Calculated properties

| formula | symmetry | case | theory | 900 K Seebeck coefficient when doped to 1e+18 carriers per cubic centimeter [μV K⁻¹] | 900 K Seebeck coefficient when doped to 1e+19 carriers per cubic centimeter [μV K⁻¹] | 900 K Seebeck coefficient when doped to 1e+20 carriers per cubic centimeter [μV K⁻¹] | 900 K Seebeck coefficient when doped to 1e+21 carriers per cubic centimeter [μV K⁻¹] |
|---|---|---|---|---|---|---|---|
| CaCu2O2 | I41/amd | holes | HSE06 + spin-orbit coupling | 837 | 638 | 440 | 245 |
| AgAlSnSe4 | I-4, tetragonal | p-type conduction | HSE06 + spin-orbit coupling | 746 | 548 | 356 | 186 |